First-principles data

With PET-OMat-S (machine-learned potential), we obtain for AlIn$_2$N$_3$ in P$\bar{3}$m1 a volume of 11.5 Å3/atom.
Calculations on SnMn in P2$_1$3 with rev-vdW-DF2 yield a computed electronic band gap of 0.00 eV.
With rigid-ion Morse (force field), we obtain for SnZr$_2$SrBa$_2$O$_9$ in P3m1 a volume of 14.4 Å3/atom.
Calculations on MoHf$_3$N$_4$ in Imm2 with PET-OMat-S (machine-learned potential) yield a lowest optical phonon frequency at Γ (imaginary shown as negative) of 114.5 cm-1.
Calculations on SnSiC2 in P63mc (on the lattice of PbSiC2) with B3LYP yield a computed direct band gap of 3.307 eV.
With DFT (LDA), we obtain for Ba2AlTaO6 in P4/mmm a computed direct band gap of 1.221 eV.
Calculations on Ni$_5$Pt$_3$CoFe$_3$ in Pmm2 (biaxially strained by +2% in the (001) plane) with PET-OMat-S (machine-learned potential) yield a volume of 12.6 Å3/atom.
With DFT-PBEsol, we obtain for a 2D form of Al$_6$TeSe$_3$S$_2$ (using the Ga$_6$TeSe$_3$S$_2$ cell parameters) a mean nearest-neighbour (NN) spacing of 2.419 Å, an out-of-plane distance between the outermost atoms of 4.970 Å and an average Al-site bond length (4 nearest neighbors) of 2.479 Å.